Computed values

Within DFT-HSE06, Rb6H4ClF (C2/m) (on the lattice of K6H4ClF) is found to have a conduction-band effective mass of 0.54 m₀. Within HSE06+D3(BJ), triclinic C46H54Si2 (P-1) (remark: doubtful: the cell isn't fully relaxed) is found to have a conduction-band effective mass of 3.38 m₀. Within DFT-HSE06, hexagonal La3CuZrS7 (lanthanum copper zirconium sulfide) (P6_3) is found to have a conduction-band effective mass of 0.68 m₀. monoclinic C3HClTe3 (P2_1/c) (at 6 GPa) was studied in DFT (LDA), where its conduction-band effective mass equals 0.69 m₀. Within DFT-PBEsol, wurtzite zinc telluride (P6_3mc) (-1.6% biaxial strain in the (10-10) plane) is found to have a conduction-band effective mass of 0.12 m₀. Experimentally, unstrained ZnTe (F-43m) has an electron mass of 0.12 m_e (average weighted mass). monoclinic C7F5N (Pc) was studied in rVV10 (remark: doubtful), where its conduction-band effective mass equals 5.17 m₀. Within DFT-HSE06, tetragonal Cu2HgTiS4 (copper mercury titanium sulfide) (I-42m) (+1.5% uniaxial strain along [100]) is found to have a conduction-band effective mass of 0.65 m₀. A-type lanthanum oxide (+4.5% shear strain between [1-100] and [0001]) was studied in DFT-HSE06, where its conduction-band effective mass equals 1.02 m₀.